[ωB97X-D3(BJ)] gaseous TeOF3⁺, triplet, cation of: trifluorooxotellurium (remark: a ground state's spin is unsure): Te-O distance = 2.689 Å, Te-F distance (center to ligand) = 1.820 Å, smallest F-Te-F angle = 93 degrees, largest F-Te-F angle = 96 degrees, smallest F-Te-O angle = 75 degrees, largest F-Te-O angle = 163 degrees
[ωB97X-D3(BJ)] gaseous Te(OMe)2⁻, doublet, anion of: dimethoxotellurium: Te-O distance (center to ligand) = 2.134 Å, O-Te-O angle = 174 degrees